Calculated properties

Within r2SCAN+SOC, RuSF (P3m1) is found to have a N(E) within ~0.2 eV of E_F of 0.456 states/eV per atom, a largest local magnetic moment (spin contribution) of 0.629 μ_B and a maximum magnitude of the site-projected orbital moment of 0.014 μ_B.
In3 La1 N6 Sc2 (P3m1) was studied in DSH, where its calculated lowest direct bandgap equals 1.990 eV.
Cu5 In1 (P-6m2) was studied in r2SCAN, where its N(E) within ~0.2 eV of E_F equals 0.262 states/eV per atom, its polarization-averaged intraband plasma energy equals 7.237 eV, its free-carrier plasma energy in the ab plane equals 7.067 eV, its Drude plasma energy ħω_p along the c axis equals 7.565 eV, its direction-averaged ρλ equals 9.854 10⁻¹⁶ Ω m² and its ρλ figure of merit for basal-plane transport equals 9.802 10⁻¹⁶ Ω m².
Within LDA, Mg3NBi (Pm-3m) is found to have a ΔE_f of -0.61 eV per atom.
Be1 Mn3 Te4 (P3m1) (constrained to the BeCd3Te4 lattice) was studied in SevenNet-0 (machine-learned potential), where its lowest zone-center optical phonon frequency (negative if imaginary) equals 33.57 cm^-1.
S3 Sr2 Y1 (P-3m1) was studied in r2SCAN, where its ΔE_f equals -2.40 eV per atom.
Within HSE06, ordered Si0.125Ge0.875O2 (P1) is found to have a calculated electronic band gap of 5.41 eV.
Within PBEsol, Au1 Li1 Nb1 (Cmme) (remark: without LO-TO splitting) is found to have a top zone-centre optical mode of 363 cm^-1.
Within r2SCAN, Ag1 Cu1 Hg1 Si1 Te4 (I-4) is found to have a mass per unit volume of 6.360 g/cm³, a mean nearest-neighbour (NN) spacing of 2.621 Å, a lattice parameter a of 6.278 Å, a lattice parameter c of 12.06 Å and a mean Si-site bond distance (CN = 4) of 2.551 Å.
Within optB88-vdW, TaHf2Mo3Al2 (C2) is found to have a N(E) within ~0.2 eV of E_F of 1.109 states/eV per atom.
PdTl2Br6 (Fm-3m) was studied in r2SCAN, where its effective mass of electrons equals 0.40 m_e.
Within MACE-MPA-0 (machine-learned potential), PbHfO3 (Ima2) is found to have a ΔE_f of -2.67 eV per atom.
copper indium oxide (C2/m) was studied in PBEsol (remark: doubtful: it relaxed to a cell whose proportions differ from the given one's by over 8%), where its elastic stiffness coefficient c44 equals 17.81 GPa, its Voigt-Reuss-Hill Poisson ratio ν_VRH equals 0.374, its isotropic aggregate V_P equals 5.361 km/s, its polycrystalline shear wave velocity equals 2.403 km/s and its elastic-constant Debye temperature T_D equals 337.4 K.
Within HSE06, HfO2 (Pca21) (+1% uniaxial strain along [100], other dimensions held) is found to have a calculated electronic band gap of 6.08 eV. Measurements on unstrained HfO2 (amorphous) find a band gap of 5.7 eV (electron energy loss spectroscopy).
F6 Sn1 Sr1 (R-3m) was studied in PBEsol, where its static relative permittivity equals 17.9.
CsAlS2 (Ama2) was studied in LDA+SOC (remark: doubtful: it includes the strain energy of another functional's geometry), where its ΔE_f equals -1.40 eV per atom.